Simulation summary

Compound & Space group & Functional & Density [g/cm³] & Mean distance to the nearest neighbour [Å] & Lattice constant a [Å] & Lattice constant b [Å] & Β of the conventional cell [°] & Mean distance from the P site to its 6 nearest neighbours [Å] \\
\hline
AgKPCl6 & C2, No. 5 & r2SCAN & 2.615 & 2.396 & 7.841 & 10.75 & 112.9 & 2.347 \\